Task: estimate the SCAN result for Nb2Co2GaAs in I-42d (remark: doubtful: it includes the strain energy of another functional's geometry).
Answer: energy of formation -0.6 eV per atom

Q: What does rev-vdW-DF2 give for trigonal SnHfMoS6 in P3m1, #156?
A: The energy of formation is -0.9 eV per atom.

Task: estimate the N12 result for B20 CoSi.
Answer: energy of formation -0.9 eV per atom
Measurements on it find a formation enthalpy of -100 kJ/mol (298 K).

Task: estimate the PBEsol result for tetragonal Hf3WO8 in P-4m2, #115.
Answer: energy of formation -3.0 eV per atom